{"compound": "BaCuSeF", "space_group": "P4/nmm", "method": "HSE", "formation energy [eV per atom]": -2.2}
{"compound": "Cu₂CdSnS₂Se₂", "space_group": "Fmm2", "method": "r²SCAN", "formation energy [eV per atom]": -0.5}
{"compound": "BaLu₂S₄", "space_group": "Fd3̄m", "method": "MS0", "formation energy [eV per atom]": -2.2}
{"compound": "HfPt₂S₂Se₄", "space_group": "P3m1", "method": "optB88-vdW", "remark": "doubtful: it includes the strain energy of another functional's geometry", "formation energy [eV per atom]": -0.8}